First-principles data

| crystal | space group | system | method | electron affinity [eV] |
|---|---|---|---|---|
| C | Fd-3m | (111) surface, 8.2 Å film, hydrogen-capped | DFT-HSE06 | 0.8 |